Simulation summary

Within DD-PBE0, H_int in a-InGaSnZnO, In:Ga:Sn:Zn = 2:1:1:2 (EF − E_CBM = 0, Δμ = 0 with respect to ½H2) (remark: a learned potential made the glass; not checked against measurements) is found to have a standard deviation of the formation energy over sites, charge state +1 of 0.23 eV and a SD over sites of the formation energy E_f in the -1 charge state (non-hydride configurations excluded at -1) of 0.30 eV.

H interstitial in amorphous In-Ga-Sn-O (In:Ga:Sn = 4:1:1) (EF − E_CBM = 0, Δμ = 0 with respect to ½H2) was studied in HSE06 (remark: a learned potential made the glass; not checked against measurements; some of its traps are shallow in r2SCAN, and may ionise in a larger cell), where its standard deviation of the formation energy over sites, charge state -1 equals 0.62 eV.

F interstitial in amorphous In-Ga-Zn-O (In:Ga:Zn = 1:2:1) (EF − E_CBM = 0, Δμ = 0 with respect to ½F2) was studied in DD-PBE0 (remark: a learned potential made the glass; not checked against measurements), where its standard deviation of the formation energy over sites, charge state -1 equals 0.25 eV.

the V_O+H complex in a-InLaO with In:La = 5:1 (EF at the CBM, chemical potentials referenced to ½O2 and ½H2) was studied in DD-PBE0 (remark: a learned potential made the glass; not checked against measurements; some of its traps are shallow in r2SCAN, and may ionise in a larger cell), where its standard deviation of the formation energy over sites, charge state -1 equals 0.68 eV.

Within HSE06 (relaxed in HSE06), an O vacancy in amorphous In-Sn oxide (In:Sn = 1:1) (Fermi level at the conduction band minimum, against ½O2) (remark: a learned potential made the glass; not checked against measurements; some of its traps are shallow in r2SCAN, and may ionise in a larger cell) is found to have a standard deviation of the formation energy over sites, charge state 0 of 0.55 eV.

the N_O defect in a-Ga-Zn-O (Ga/Zn = 5/1) (EF at the CBM, chemical potentials referenced to ½N2 and ½O2) was studied in r2SCAN (remark: a learned potential made the glass; not checked against measurements, and a related check on crystals missed; a single hole may be bound too weakly), where its standard deviation of the formation energy over sites, charge state 0 equals 0.16 eV.

N on O's site in amorphous Ga-Zn oxide (Ga:Zn = 2:1) (Fermi level at the conduction band minimum, against ½N2 and ½O2) was studied in HSE06 (relaxed in HSE06) (remark: a learned potential made the glass; not checked against measurements, and a related check on crystals missed), where its standard deviation of the formation energy over sites, charge state +1 equals 0.34 eV, its standard deviation of the formation energy over sites, charge state 0 equals 0.18 eV and its standard deviation of the formation energy over sites, charge state -1 equals 0.34 eV.

Within HSE06 (relaxed in HSE06), O interstitial in amorphous In-Ga-Zn-O (In:Ga:Zn = 5:1:6) (EF − E_CBM = 0, Δμ = 0 with respect to ½O2) (remark: a learned potential made the glass; not checked against measurements, and a related check on crystals missed) is found to have a standard deviation of the formation energy over sites, charge state -2 of 0.30 eV.

H interstitial in amorphous In-Ga-Zn-O (In:Ga:Zn = 4:1:1) (EF − E_CBM = 0, Δμ = 0 with respect to ½H2) was studied in HISS (remark: a learned potential made the glass; not checked against measurements), where its standard deviation of the formation energy over sites, charge state +1 equals 0.26 eV.

an O vacancy filled by one H in amorphous In-Ga-Mg oxide, In:Ga:Mg atomic ratio 1:1:1 (EF at the CBM, chemical potentials referenced to ½O2 and ½H2) was studied in DD-PBE0 (remark: a learned potential made the glass; not checked against measurements; some of its traps are shallow in r2SCAN, and may ionise in a larger cell), where its standard deviation of the formation energy over sites, charge state -1 equals 0.61 eV.

Within r2SCAN, H interstitial in amorphous In-Mg-Zn-O (In:Mg:Zn = 3:1:2) (EF − E_CBM = 0, Δμ = 0 with respect to ½H2) (remark: a learned potential made the glass; not checked against measurements; some of its traps are shallow in r2SCAN, and may ionise in a larger cell) is found to have a standard deviation of the formation energy over sites, charge state -1 of 0.42 eV.

H_i defect in amorphous In-Sc oxide, cation ratio In:Sc = 5:1 (EF − E_CBM = 0, Δμ = 0 with respect to ½H2) was studied in HSE06 (remark: a learned potential made the glass; not checked against measurements), where its standard deviation of the formation energy over sites, charge state +1 equals 0.11 eV and its SD over sites of the formation energy E_f in the -1 charge state (non-hydride configurations excluded at -1) equals 0.34 eV.